{"formula": "cubic Ni3Si", "sg": "Pm-3m, #221", "case": "O at a vacancy trap on the Ni sublattice, O adjacent to 1 Si and 2 Ni, including the cost of creating the Ni vacancy, relative to gas-phase O2 and pure nickel", "xc": "PBEsol on rescaled r²SCAN geometries", "remark": "not checked against measurements", "solution energy without ZPE correction [eV]": 1.27, "solution energy with zero-point vibrational energy (ZPVE) evaluated at the r2SCAN level [eV]": 1.30}
{"formula": "the reaction Mo(NH)(OH)* + H* → Mo(NH)* + H2O* on Mo/N-terminated β-Mo2N(001)", "xc": "harmonic transition-state theory on r²SCAN+rVV10//rev-vdW-DF2", "remark": "the same calculation in rev-vdW-DF2 missed its lab check on barriers; the program warned about an electronic state; probably too high; only an estimate, as no saddle converged", "log10 of the backward rate constant in site⁻¹ s⁻¹ at 300 °C and unit coverages": 7.7}
{"formula": "bare Mo(110) versus AlN(0001), with NH2 on three in four of the top Al atoms and NH3 on the rest", "case": "initial uptake of MoCl5 after the inhibitor ethanol (100 Pa; a layer with a one-molecule gap in each cell wherever it stays), precursor at 10 Pa", "xc": "transition-state theory on rev-vdW-DF2//r²SCAN+rVV10 (no better than guessing on published processes)", "remark": "this method missed its lab check on sticking probabilities; first steps on ideal surfaces, not a film's selectivity; this approach missed its lab check on selectivity; uptake on AlN may be too low; uptake on Mo(110) is rough", "log10 of the uptake selectivity for Mo(110) over AlN (ratio of rates) at 250 °C": 4.6, "log10 of the uptake selectivity for Mo(110) over AlN (ratio of rates) at 400 °C": 4.7, "log10 of the uptake selectivity for Mo(110) over AlN (ratio of rates) at 550 °C": 4.7}
{"formula": "solution equilibrium F^- + [TiF5(H2O)]^2- <=> [TiF6]^3- + H2O with water as the solvent", "xc": "ωB97M-V/SMD//B3LYP-D4 with 12 explicit outer waters", "remark": "this method missed its lab check; the method's mean absolute error on like measurements is 1.8 log units", "log K for binding at 25 °C": -1.6, "standard Gibbs energy of reaction (Δ_rG°) at 25 °C [kJ mol⁻¹]": 9.0}
{"formula": "amorphous InGaZnO4 quenched at 3 K/ps", "case": "Zn atom (neighbours O at 2.02, 2.04, 2.10 and 2.11 Å; H at 1.76 Å; nearest metal Zn at 2.77 Å; 1.76 Å from the defect) at interstitial H (charge -1; as H on metal; nearest metals Zn at 1.8 Å, In at 2.0 Å, Zn at 2.1 Å, Ga at 3.1 Å and Ga at 3.4 Å)", "xc": "DFT (r2SCAN)", "remark": "such values missed their lab check; a learned potential made the glass; usually not the lowest form at this charge; includes a lasting rearrangement of the glass", "C_Q(⁶⁷Zn) [MHz]": 20.9, "EFG asymmetry parameter η": 0.21}
{"formula": "gaseous triethylgallium (GaEt3)", "case": "Ga atom (bonded to 3 C), molecule in vacuo", "xc": "RPBE ΔSCF on r²SCAN+rVV10 geometries", "remark": "its lab check passed, but lacked some of these elements", "Ga 2p3/2 binding energy shift relative to Ga bonded to 3 C in gas-phase trimethylgallium [eV]": -0.40}
{"formula": "gaseous ScH2⁻", "case": "singlet, anion of: scandium dihydride", "xc": "r²SCAN-D4//ωB97X-D3(BJ)", "electronic energy difference (triplet minus singlet) [eV]": 0.13}
{"formula": "a shorted capacitor of tetragonal (P4mm) PbZr0.5Ti0.5O3 (001) between Ag(001) electrodes", "case": "17 cation planes thick, ending in PbO, ordered alloy, fcc Ag strained to fit the film, single domain", "xc": "TASK on r²SCAN+rVV10 geometries", "remark": "not checked against measurements; an interface reacted", "out-of-plane electric field E_film (negative if opposed to the polarization P) [MV/cm]": -1.1}
{"formula": "ZrCl4 on Si-CH3-terminated α-cristobalite SiO2(101) (4.9 Si-CH3 per nm²)", "case": "molecularly adsorbed at 0.61 per nm²", "xc": "r²SCAN+rVV10", "remark": "not checked against measurements", "electronic adsorption energy ΔE_ads, exothermic negative [eV]": -0.32}
{"formula": "isolated slab with 5 metal-atom layers built from bulk ferroelectric Pca21 ZrO2 in the (111) orientation", "case": "bulk polarization along c, 1×2 supercell, OH⁻ on the positive termination and H⁺ on the negative one, each at a coverage of 3 per 92 Å² cell", "xc": "r²SCAN on r²SCAN+rVV10 geometries", "remark": "not checked against measurements; sensitive to the arrangement of H", "E_vac at the face with positive polarisation charge referenced to E_vac at the face with negative polarisation charge [eV]": 0.66}
{"formula": "reaction TaNCl* → TaN* + Cl* on N-terminated ε-TaN(10-11)", "xc": "rev-vdW-DF2", "remark": "this method missed its lab check", "forward barrier E_a,fwd, referenced to the adsorbed reactant [eV]": 0.54}
{"formula": "Si–W pair (neutral atoms, isolated)", "case": "zero of energy at infinitely separated atoms, lowest electronic state obtained", "xc": "scalar-relativistic MP2", "remark": "not checked against measurements; lacks spin-orbit coupling, which matters here; less sure, as one determinant describes the pair poorly", "interatomic potential at 1.2 Å [eV]": 47.21}
{"formula": "diamond cubic Si", "sg": "Fd-3m", "case": "interstitial F, charge +1, C2 symmetry, atom: the defect's F, with 2 Si as neighbours", "xc": "DFT (r2SCAN)", "∠(Si–F–Si) [deg]": 173}
{"formula": "amorphous In-Ga-Zn oxide (In:Ga:Zn = 4:2:3)", "case": "16 Ga atoms, defect-free, quenched sample 6", "xc": "DFT (r2SCAN)", "remark": "such values missed their lab check; a learned potential made the glass", "mean absolute ⁷¹Ga NQCC (C_Q) over all Ga nuclei [MHz]": 15.9, "magnitude of the ⁷¹Ga quadrupole coupling constant C_Q averaged over the 10 atoms with 4 O nearest neighbors [MHz]": 17.4, "magnitude of the ⁷¹Ga quadrupole coupling constant C_Q averaged over the 6 atoms with 5 O nearest neighbors [MHz]": 13.3}
{"formula": "Zr2Ga3", "sg": "Fdd2", "case": "r2SCAN structure, axes c < a < b", "xc": "LAK + Boltzmann transport with a constant mean free path", "remark": "not checked against measurements", "orbital magnetoresistance with the field perpendicular to the current (three-axis average, field × mean free path = 100 T nm) [%]": 1.2, "orbital magnetoresistance with the field perpendicular to the current (three-axis average, field × mean free path = 1000 T nm) [%]": 36, "longitudinal orbital magnetoresistance Δρ/ρ at Bℓ = 100 T nm, averaged over three axes [%]": 0.45, "longitudinal orbital magnetoresistance Δρ/ρ at Bℓ = 1000 T nm, averaged over three axes [%]": 13}
{"formula": "the gas-phase dissociative ionization e⁻ + NbCl5(AsH3) → NbCl5 + AsH3⁺ + 2 e⁻", "xc": "B2GP-PLYP-D3(BJ)//ωB97X-D3(BJ)", "remark": "not checked against measurements", "thermodynamic energy threshold E_thr at 0 K [eV]": 10.24}
{"formula": "isolated slab with 6 metal-atom layers built from bulk ferroelectric Pca21 HfO2 in the (001) orientation", "case": "bulk P ∥ c, 2 HF/face taken up in a 26 Å² cell, P+ and P− faces as cut", "xc": "PBEsol on r²SCAN+rVV10 geometries", "remark": "not checked against measurements; the film left that phase as it relaxed, and what it became depends on the search; sensitive to the arrangement of H", "E_vac at the face with positive polarisation charge referenced to E_vac at the face with negative polarisation charge [eV]": 0.34}
{"formula": "gas-phase ion-pair formation e⁻ + P(OMe)2 → P(OMe)⁺ + OCH3⁻ + e⁻", "xc": "B2GP-PLYP-D3(BJ)//ωB97X-D3(BJ)", "remark": "not checked against measurements", "thermodynamic energy threshold E_thr at 0 K [eV]": 9.93}
{"formula": "bond scission of adsorbed CHCHCHCCHCO that gives CCHCHCCHCO* and H* on iridium (111)", "xc": "RPBE//rev-vdW-DF2", "remark": "not checked against measurements", "reaction energy for separately adsorbed reactants and products [eV]": -0.14}
{"formula": "As–Re pair (neutral atoms, isolated)", "case": "lowest state found, impact parameter b = 0, vs. E_cm", "xc": "scalar-relativistic LDA", "remark": "not checked against measurements", "distance of closest approach r_0 at E = 300 eV [Å]": 0.899, "distance of closest approach r_0 at E = 1000 eV [Å]": 0.669, "distance of closest approach r_0 at E = 3000 eV [Å]": 0.4958}
{"formula": "short-circuited metal-ferroelectric-metal capacitor of P4mm PbTiO3(001) with RuO2-terminated SrRuO3(001) as the metal", "case": "PbO-terminated film of 17 cation planes under -2% biaxial strain, cubic perovskite SrRuO3 electrodes coherently strained to the film, sharp interfaces, monodomain", "xc": "RPBE on r²SCAN+rVV10 geometries", "remark": "the same calculation in r2SCAN+rVV10 missed its lab check; sensitive to spin; carriers spilled into the film in r2SCAN+rVV10, so barriers and fields reflect a pinned band edge, not the interface; includes any change in the interface's bonding", "n-type Schottky barrier for P away from the electrode relative to P toward it [eV]": 1.61}
{"formula": "gas-phase reaction Al(CH3CH(CH3)O)(CH3)2 + SiF(OSiH3)3 → Al(CH3)2F + Si(OSiH3)3(OCH(CH3)2)", "case": "second reactant: a molecular model of a fluoride; surface modeled: silica", "xc": "ωB97X-D3(BJ)", "length of the reacting Al–O bond in the first reactant [Å]": 1.70, "Mayer's bond order for the reacting aluminum-oxygen bond in the first-listed reactant": 1.14, "Al partial charge in the first reactant (Hirshfeld scheme) [e]": 0.61, "internuclear distance of the reacting Si–F bond in the second reactant [Å]": 1.58, "BO_Mayer(Si–F) of the reacting bond in reactant 2": 1.22, "second reactant's Hirshfeld charge on the reaction-site silicon atom [e]": 0.63}
{"formula": "c-In2O3", "case": "Si substituting for In neighboring a native O interstitial, charge +2, spin 1/2, on the In site with 6 O at a mean 2.19 Å, about C1 symmetry, nucleus: O with 1 O at 1.32 Å and 1 Si at 1.87 Å, part of the defect and with the most spin", "xc": "r²SCAN on HSE06 geometries", "remark": "the sign means little, as η is near 1", "e²qQ/h for ¹⁷O [MHz]": -14.1}
{"formula": "cubic RhAl", "sg": "Pm-3m, #221", "case": "freestanding 2.95-nm-thick (110)-oriented thin film, 14-layer slab at 300 K, current in the [001] direction", "xc": "PBEsol on rescaled r²SCAN geometries", "remark": "not checked against measurements", "ballistic conductance per unit width G/W [G₀/nm]": 19.2, "ballistic electrical conductance divided by cross-section area [×10¹⁵ S/m²]": 0.505, "ballistic conductance per area normalized to the bulk value": 1.05, "conductivity relative to bulk at the same constant relaxation time": 0.902}